Simulation summary

## AlGa₅Co₆ (space group Cmmm), (010) face, t_film = 12.0 Å
HSE results
mean density of states in a window of roughly ±0.2 eV centred on EF: 0.298 states/eV per atom

## GaLa₂Te (space group R3̄m), (112̄0) face, t_film = 6.5 Å
r²SCAN results
mean density of states in a window of roughly ±0.2 eV centred on EF: 0.773 states/eV per atom

## CoTiGe (space group Pnma), (100) face, t_film = 12.3 Å
GGA-PBEsol results
mean density of states in a window of roughly ±0.2 eV centred on EF: 0.682 states/eV per atom

## ScCoCuIn (space group F-43m), (110) surface, 4.4 Å film
N12 results
mean density of states in a window of roughly ±0.2 eV centred on EF: 0.759 states/eV per atom
highest spin magnetic moment among all atomic sites: 0.007 μ_B

## RhSc₆As₂ (space group P6̄2m), (101̄0) face, t_film = 12.7 Å
GGA-PBEsol results
mean density of states in a window of roughly ±0.2 eV centred on EF: 1.188 states/eV per atom

## PtW₄Ta₅ (space group P4/mmm), (110) face, t_film = 9.1 Å
HSE12 results
mean density of states in a window of roughly ±0.2 eV centred on EF: 0.482 states/eV per atom

## α-BiLi
GGA-PBEsol results
mean density of states in a window of roughly ±0.2 eV centred on EF: 0.320 states/eV per atom
average Fermi velocity: 13.60 10⁵ m/s

## MgScZr, (100) film, about 8 Å thick
SCAN+rVV10 results
mean density of states in a window of roughly ±0.2 eV centred on EF: 0.967 states/eV per atom

## In₂Ag₃Au₃ (space group P3m1), (112̄0) face, t_film = 4.4 Å
WC results
remark: doubtful
mean density of states in a window of roughly ±0.2 eV centred on EF: 0.408 states/eV per atom

## Zr2Ti2N3 (space group C2/m)
MS0 results
mean density of states in a window of roughly ±0.2 eV centred on EF: 0.452 states/eV per atom

## ZnAgPt₂Sc₄ (space group R3̄m), (112̄0) face, t_film = 9.3 Å
GGA-PBEsol results
mean density of states in a window of roughly ±0.2 eV centred on EF: 0.845 states/eV per atom

## Ni5Ga2Si (space group I4/mmm), (100) surface, 9.1 Å film
HISS results
mean density of states in a window of roughly ±0.2 eV centred on EF: 0.392 states/eV per atom